{"formula": "amorphous In-Zn-O with In:Zn = 5:1", "case": "O atom (bonded to 3 In; 2.86 Å from the defect) at an O vacancy holding two H (charge 0; as two H on metals; the missing O was bonded to 3 In; nearest metals In at 2.0 Å, In at 2.1 Å, In at 2.3 Å, In at 2.8 Å and In at 3.3 Å)", "xc": "r2SCAN", "remark": "not checked against measurements; a learned potential made the glass; with the core hole its sign may differ", "initial-state oxygen 1s core-electron binding energy minus its mean value in the film without defects [eV]": 0.03, "defect-induced initial-state shift in the O 1s binding energy of the same atom [eV]": 0.09}
{"formula": "gaseous O2CH", "case": "name: the neutral radical of the formato ligand", "xc": "CCSD(T)//ωB97X-D3(BJ)", "adiabatic electron affinity (EA_a) [eV]": 3.57}
{"formula": "NiAl (CsCl prototype), Σ3 (112)[1-10] symmetric tilt grain boundary, Ag on Al site", "case": "0.80 nm² per solute atom", "xc": "PBEsol", "remark": "not checked against measurements", "energy change on moving the solute from a substitutional site in bulk NiAl to the most stable segregation site [eV]": -0.38}
{"formula": "amorphous In-Ga-O with In:Ga = 1:2", "case": "Ga atom (bonded to 4 O; 3.63 Å from the defect) at an O vacancy (charge +2; the missing O was bonded to 2 In and 2 Ga; nearest metals In at 2.1 Å, Ga at 2.4 Å, Ga at 2.5 Å, In at 2.5 Å and Ga at 3.6 Å)", "xc": "r2SCAN", "remark": "such values missed their lab check; a learned potential made the glass", "⁷¹Ga C_Q [MHz]": -9.3, "asymmetry ηQ of the quadrupole coupling tensor": 0.87}
{"formula": "amorphous In-Ga oxide (In:Ga = 3:1)", "case": "O atom (bonded to 4 In; 2.51 Å from the defect) at interstitial H (charge +1; as a hydroxyl; nearest metals In at 2.6 Å, In at 2.7 Å, In at 2.8 Å, In at 2.9 Å and In at 3.0 Å)", "xc": "LAK on r2SCAN geometries", "remark": "such values missed their lab check; a learned potential made the glass; includes a lasting rearrangement of the glass", "C_Q (e²qQ/h) of ¹⁷O [MHz]": 2.33}
{"formula": "splitting of a free SbOF molecule into neutral SbF and O fragments", "xc": "B2GP-PLYP-D3(BJ)//ωB97X-D3(BJ)", "remark": "not checked against measurements", "bond strength (BDE, 0 K) [eV]": 4.75}
{"formula": "amorphous In-Ga-Zn oxide (In:Ga:Zn = 3:1:2)", "case": "In atom (bonded to 6 O at 2.05 to 2.36 Å), defect-free, quenched sample 2", "xc": "HSE06 on r2SCAN geometries", "remark": "such values missed their lab check, which had only other elements; a learned potential made the glass", "quadrupole coupling constant C_Q of ¹¹⁵In [MHz]": -245}
{"formula": "Mo monomer on W(110) with a quarter of the first-layer atoms replaced by Al", "xc": "PBEsol", "remark": "the same calculation in r2SCAN+rVV10 missed its lab check on metal adatoms; the added element's arrangement is assumed", "Eb of the adatom relative to the free atom (negative = bound) [eV]": -5.961}
{"formula": "gaseous CoF(CO)3⁻", "case": "doublet, anion of: tricarbonylfluorocobalt", "xc": "ωB97X-D3(BJ)", "minimum stockholder (Hirshfeld) spin population summed over C and O of one carbonyl ligand": -0.08, "highest integrated spin density on one carbonyl ligand (Hirshfeld partitioning)": -0.03}
{"formula": "amorphous oxide with a metal composition of In:Ga:Zn = 4:2:3", "case": "Zn atom (bonded to 5 O; to 4 O without the defect; 3.58 Å from the defect) at an O vacancy holding one H (charge +1; as H on metal; the missing O was bonded to 2 In and 1 Ga; nearest metals Ga at 1.6 Å, In at 2.1 Å, In at 2.9 Å, In at 3.1 Å and Ga at 3.2 Å)", "xc": "HSE06 on r2SCAN geometries", "remark": "such values missed their lab check; a learned potential made the glass", "⁶⁷Zn NMR quadrupolar coupling parameter C_Q [MHz]": -17.5}
{"formula": "SiH2I2 adsorbed on Si(111), with one H on each top Si atom", "case": "coverage 0.87 per nm², intact", "xc": "rev-vdW-DF2//r2SCAN+rVV10", "remark": "not checked against measurements", "ΔE_ads (negative means binding) [eV]": -0.33}
{"formula": "H2S on chlorinated r-TiO2(110) with terminal and bridging Cl densities of 2.6 and 2.6 nm⁻²", "case": "adsorbed without dissociation, 0.87/nm²", "xc": "RPA@PBEsol//r2SCAN+rVV10", "remark": "not checked against measurements; depends on the slab's thickness", "ΔE_ads (negative means binding) [eV]": -0.76}
{"formula": "transformation of Si(NH2)3(N(SiH3)2) into SiCl(NH2)3 and SiH3(NHSiH3) by reaction with HCl under aqueous conditions", "case": "non-ionized species at 1 mol·L⁻¹ in pure water, solvent not modeled explicitly", "xc": "DLPNO-CCSD(T)/CBS//B3LYP-D4 plus ωB97M-V/SMD solvation", "remark": "checked against only a few measurements", "G(products) − G(reactants) at 25 °C [kJ mol⁻¹]": -43.8}
{"formula": "second intermediate in the aqueous oxidation of the Si-H bond of Si(GeH3)2(OH)-H (a cluster model of SiGe) by peracetic acid", "case": "3 further explicit waters, etchant at 1 mol/L, multistep oxidation; at this point: adduct", "xc": "B3LYP-D4/C-PCM", "Si–H distance to the leaving group [angstrom]": 1.478}
{"formula": "MoN", "sg": "Pnma", "case": "Co on Mo's site, rich limits set by the pure elements or spontaneous vacancies, ignoring other compounds", "xc": "r2SCAN", "remark": "not checked against measurements; the perfect host can distort, which makes this less sure", "defect formation energy of dissolved Co, Mo-rich chemical potentials, bulk Co reference [eV]": 1.22, "defect formation energy of dissolved Co, N-rich chemical potentials, bulk Co reference [eV]": 0.20}
{"formula": "rutile TiO2 supercell (8 formula units) with 1 Hf substituting for Ti", "case": "coherent (110) epilayer on SnO2 substrate, SG Cm", "xc": "DD-PBE0 on r2SCAN+rVV10 geometries", "remark": "not checked against measurements; functionals give different space groups; for one orientation of the dopants", "computed band-gap energy [eV]": 3.6}